Simulation summary

## a-InGaZnO₄ obtained at a quenching rate of 3 K ps⁻¹, O atom (bonded to 2 In and 1 Zn; 3.16 Å from the defect) at interstitial H (charge +1; as a hydroxyl; nearest metals Ga at 2.5 Å, Ga at 2.6 Å, In at 2.6 Å, In at 2.7 Å and In at 2.7 Å)
r2SCAN meta-GGA results
remark: not checked against measurements; a learned potential made the glass; without the cell's charged background, about 0.2 eV higher per unit of positive charge; with the core hole its sign may differ
O 1s binding energy shift in the initial-state approximation, relative to the O mean in the pristine film: -0.49 eV
defect-induced initial-state shift in the O 1s binding energy of the same atom: -0.03 eV